Simulation summary

* TiO2-II, vacancy on the O sublattice: r²SCAN with HSE06 band edges (remark: further charges may be stable) ε(2+/+) − Ev 3.70 eV, Ec − ε(2+/+) 0.49 eV
* (001)-oriented SrAu2SiTe4 surface (I222, No. 23), terminated by 2 Te over SrAu2Si: r²SCAN+rVV10 surface energy per unit area 0.23 J/m^2
* Ruddlesden-Popper Sr2IrO4, dilute Si solute: r2SCAN (remark: it replaces Ir) solution energy referenced to the solute chemical potential at saturation 1.96 eV, volume change -12.0 Å³ per solute atom
* (001)-oriented Ti3PtGa2 surface (P4/mmm, No. 123), terminated by Ti over Pt and, on the other side, terminated by Ga over Ti and Ga: r2SCAN surface energy averaged over both terminations 2.25 J/m^2, average isotropic surface stress (positive = tensile) -0.4 N/m